DFT results

Crystal, Symmetry, Case, Theory, DOS near E_F (about ±0.2 eV) [states/eV per atom]
Sn2CuAu, Pmma, +1.5% shear deformation between [100] and [001], r²SCAN, 0.330